Computed values

Task: estimate the DFT-LDA result for the Sn₂Ge₃C(100) surface (No. 44) (3.9 Å film).
Answer: ionization potential 4.8 eV

Q: What does r2SCAN meta-GGA give for a neutral missing Hf atom in Hf₂CSb (No. 194) (32-atom cell)?
A: The density of states within about 0.4 eV of the Fermi level is 0.430 states/eV per atom.

Task: estimate the AM05 result for AuScO₃ (No. 65).
Answer: calculated widest gap near the Fermi level 0.700 eV and calculated gap between filled and empty levels 0.700 eV

Task: estimate the BEEF-vdW result for a neutral missing Zn atom in GaZnTi₂ (No. 123) (32-atom cell).
Answer: density of states within about 0.4 eV of the Fermi level 0.922 states/eV per atom

Q: What does GGA-PBEsol give for a neutral missing As atom (site 1 of 2) in K₂As₃ (No. 69) (30-atom cell)?
A: The calculated widest gap near the Fermi level is 0.432 eV and the calculated gap between filled and empty levels is 0.000 eV.

Task: estimate the r2SCAN meta-GGA result for Ge₂ZrF₈ (No. 12).
Answer: calculated widest gap near the Fermi level 4.714 eV and calculated gap between filled and empty levels 4.714 eV

Task: estimate the r2SCAN+rVV10+SOC result for the (0001) surface of TiW3 (R-3m) (5.5 Å film).
Answer: surface energy 3.9 J/m²

Q: What does r2SCAN meta-GGA give for Co₃Cr (No. 139) (remark: doubtful)?
A: The formation energy is 0.2 eV per atom.

Q: What does r2SCAN meta-GGA give for In₄Al₈Fe₉ (No. 1)?
A: The formation energy is -0.1 eV per atom.

Q: What does HSE06 hybrid DFT give for the Ni₃W₄(010) surface (No. 8) (5.3 Å film) (remark: doubtful: the cells may differ in a second way, such as a distortion that only some of them made, so their differences needn't come from the stated change)?
A: The work function is 4.3 eV.

Q: What does GGA-PBEsol give for the GaNiPdBa(112̄0) surface (No. 160) (6.4 Å film)?
A: The surface energy is 1.0 J/m².

Q: What does HSE06 hybrid DFT give for a (112̄0)-cut slab of Gd₂O₃ (gadolinium oxide) (about 7 Å thick, with Sc for the outermost Gd)?
A: The net magnetic moment is 1.4 μB per atom.

Task: estimate the mBEEF result for Ni₅PdTe₆Se₂ (No. 160) (remark: doubtful: it includes the strain energy of another functional's geometry).
Answer: formation energy -0.3 eV per atom

Task: estimate the HSE06 hybrid DFT result for the (001) surface of KLiCu2Cl4 (I222) (8.0 Å film).
Answer: electron affinity 2.4 eV

Q: What does PET-OMat-S (machine-learned potential) give for Ti5CrN6 (C2/m) (remark: not the ground state)?
A: The shear modulus (Hill average) is 155.3 GPa, the Young's modulus (Hill average) is 389.1 GPa, the Poisson's ratio (Hill average) is 0.253, the longitudinal speed of sound in a polycrystal is 9.237 km/s, the transverse speed of sound in a polycrystal is 5.313 km/s and the elastic Debye temperature is 831.1 K.

Q: What does r2SCAN meta-GGA give for Au₄PdSc (No. 12)?
A: The volume is 17 Å³ per atom.

Q: What does PET-OMat-S (machine-learned potential) give for Zn₅Ni₄Ir (No. 123)?
A: The lowest optical phonon at the zone centre (negative if imaginary) is 67.37 cm⁻¹.

Q: What does r2SCAN+D3(BJ)-ATM give for the (10-10) surface of Y6PdBi2 (P-62m) (21.7 Å film)?
A: The density of states within about 0.2 eV of the Fermi level is 1.160 states/eV per atom.

Q: What does HSE06 hybrid DFT give for Na2Pb2S3 (C2/m)?
A: The volume is 29 Å³ per atom.

Q: What does r2SCAN-L give for In substituting for Ga in YCu4Ga (Cmmm) (1 in 6) (remark: doubtful: it includes the strain energy of another functional's geometry)?
A: The substitution energy is 0.7 eV.

Q: What does HSE06 hybrid DFT give for the (010) surface of PtPd5Cu6 (Cmmm) (18.9 Å film)?
A: The calculated band gap is 0.0 eV.

Q: What does r2SCAN meta-GGA give for the AlCo₃Mn₂(010) surface (No. 65) (11.9 Å film)?
A: The surface energy is 2.7 J/m².

Q: What does r2SCAN meta-GGA give for Zr substituting for Y (site 1 of 3) in Rh₃Y₇ (No. 186) (1 in 28)?
A: The lattice constant a is 9.779 Å, the lattice constant c is 6.232 Å, the mean distance from the doped site to its 3 nearest neighbours is 2.677 Å and the change in volume per atom is -0.755 %.

Q: What does r2SCAN meta-GGA give for N substituting for O (site 1 of 2) in Mn₂GaLiO₆ (No. 146) (16.7% N) (remark: doubtful)?
A: The lattice constant a is 4.930 Å, the lattice constant c is 13.13 Å, the mean distance from the doped site to its 4 nearest neighbours is 2.031 Å and the change in volume per atom is 1.277 %.

Task: estimate the HSE03 result for the Zn₂Mg₃(100) surface (No. 71) (6.6 Å film) (remark: doubtful: it includes the strain energy of another functional's geometry).
Answer: surface energy 0.8 J/m²

Task: estimate the GGA-PBEsol result for Sn substituting for Al (next to 3 N) in Al₃Ga₃N₄As₂ (No. 156) (1 in 9).
Answer: density of states within about 0.4 eV of the Fermi level 0.104 states/eV per atom

Q: What does r2SCAN meta-GGA give for PtAu5Ag4 (P4/mmm)?
A: The formation energy is -0.1 eV per atom.

Task: estimate the BLYP result for Sc₆Sb₅Se (No. 12).
Answer: density of states within about 0.4 eV of the Fermi level 0.313 states/eV per atom

Task: estimate the DFT-LDA result for Al₄Zn₃Ba (No. 123) (remark: doubtful).
Answer: density of states within about 0.4 eV of the Fermi level 0.346 states/eV per atom

Q: What does GGA-PBEsol give for a neutral Al vacancy (next to 10 Al) in LaRhAl11 (P-1) (26-atom cell)?
A: The density of states within about 0.4 eV of the Fermi level is 0.405 states/eV per atom.

Task: estimate the GGA-PBEsol result for P substituting for C (site 6 of 6) in GeSiC3 (Cm) (1 in 18).
Answer: substitution energy -0.7 eV

Q: What does HSE06 hybrid DFT give for P substituting for Se (site 1 of 4) in Zn₄HgSSe₄ (No. 160) (1 in 12)?
A: The calculated gap between filled and empty levels is 0.000 eV.